Simulation summary

Crystal; Symmetry; Functional; Remark; Result
half-Heusler CoTiAs; F-43m, cubic; LDA; -; "polycrystalline Poisson's ratio ν (Hill average) 0.277; longitudinal wave speed c_L in a polycrystal 6.741 km/s; polycrystalline shear wave velocity 3.746 km/s; elastic Debye temperature θ_D 517.6 K"
orthorhombic GaIrS; Pmn21, orthorhombic; PBEsol; without LO-TO splitting; highest optical phonon frequency at Γ 427 cm⁻¹